With LDA, we obtain for hafnium-alloyed rutile TiO2 containing 1 Hf in place of Ti per 8 formula units ((101) film clamped to the lattice of IrO2, space group P-1, the ideal rutile cell's axes, single domain at 0 K and fixed strain) (remark: the same calculation in r2SCAN+rVV10 missed its lab check; for one orientation of the dopants; undoped rutile TiO2 comes out much too soft) a relative permittivity normal to the film between −1 and +1 MV/cm of 215, an out-of-plane induced polarization at 1 MV/cm of 18.99 μC cm⁻² and an electrostatic energy density stored at 1 MV/cm along the film normal of 7.37 J/cm³.
Calculations on NaTaO3 with the perovskite structure ((001) film at -1% biaxial strain, space group Pnma, pseudocubic axes a ≤ b, single domain at 0 K and fixed strain) with LDA (remark: the same calculation in r2SCAN+rVV10 missed its lab check; the soft mode is very sensitive to the pseudopotentials) yield a relative permittivity normal to the film between −1 and +1 MV/cm of 138, an out-of-plane induced polarization at 1 MV/cm of 12.09 μC cm⁻² and an electrostatic energy density stored at 1 MV/cm along the film normal of 5.46 J/cm³.
With LDA, we obtain for rutile TiO2 ((110) film strained 50% of the way to the lattice of IrO2, space group Cmm2, the ideal rutile cell's axes a ≤ b, single domain at 0 K and fixed strain) (remark: the same calculation in r2SCAN+rVV10 missed its lab check; the cell is polar, so this may be a frozen ferroelectric's response; undoped rutile TiO2 comes out much too soft) a relative permittivity normal to the film between −1 and +1 MV/cm of 183, an out-of-plane induced polarization at 1 MV/cm of 16.14 μC cm⁻² and an electrostatic energy density stored at 1 MV/cm along the film normal of 8.29 J/cm³.
Calculations on rutile TiO2 with 1 Al for Ti and 1 Ta for Ti in 8 formula units (lowest arrangement found, (110) film clamped to the lattice of MoO2, space group Cm, the ideal rutile cell's axes a ≤ b, single domain at 0 K and fixed strain) with PBEsol (remark: the same calculation in r2SCAN+rVV10 missed its lab check; for one orientation of the dopants; the cell is polar, so this may be a frozen ferroelectric's response; undoped rutile TiO2 comes out much too soft) yield a relative permittivity normal to the film between −1 and +1 MV/cm of 93.0, an out-of-plane induced polarization at 1 MV/cm of 8.15 μC cm⁻² and an electrostatic energy density stored at 1 MV/cm along the film normal of 3.76 J/cm³.